DFT results

r2SCAN+rVV10 shifted to the HSE06 gap run on Ag4I3Br in I-42m finished: ordinary refractive index at 589 nm = 2.23, refractive index at 589 nm for light polarized along c = 2.24
r2SCAN+rVV10 run on YScAsTe in R3m finished: T_lum (film thickness 10 nm) = 43 %, bandwidth of hyperbolic dispersion = 0.45 eV, average interband contribution to Im(ε) in the 800–2500 nm range = 4.9
r²SCAN run on YScRuSi2 in I-4m2 finished: color coordinate L* = 77, a* = 1, CIE b* = 3, CIE 1976 a,b chroma = 3
r²SCAN run on HfTi2Pd2 in I4/mmm finished: number of electrons in occupied 5d states per Hf atom = 3.0, hafnium 5d band centre (filled states only, Fermi level at zero) = -2.32 eV, number of electrons in occupied 3d states per Ti atom = 2.9, titanium 3d band centre (filled states only, Fermi level at zero) = -1.40 eV, number of electrons in occupied 4d states per Pd atom = 9.2, palladium 4d band centre (filled states only, Fermi level at zero) = -3.90 eV
r²SCAN run on Y6IrS5 in C2/m finished: elastic constant C44 = 59.7 GPa, elastic constant C55 = 58.4 GPa, elastic constant C66 = 47.9 GPa, elastic constant C15 = -12.9 GPa, elastic constant C25 = 13.0 GPa, elastic constant C35 = 1.3 GPa
r2SCAN+U run on AgMnCl3 in R-3 finished: nearest-neighbour bond length d(Mn–Cl) = 2.53 Å, nearest-neighbour bond length d(Ag–Cl) = 2.64 Å
r²SCAN run on Rb2TiF8 in C2/m finished: number of electrons in occupied 4p states per Rb atom = 6.0, barycentre of the filled part of the Rb 4p band referenced to the valence band edge Ev = -6.64 eV, number of electrons in occupied 3d states per Ti atom = 1.8, barycentre of the filled part of the Ti 3d band referenced to the valence band edge Ev = -2.31 eV, number of electrons in occupied 2p states per F atom = 5.4, barycentre of the filled part of the F 2p band referenced to the valence band edge Ev = -1.51 eV
r²SCAN run on Fe3Al13 in R3c finished: atomic volume = 14.3 Å3/atom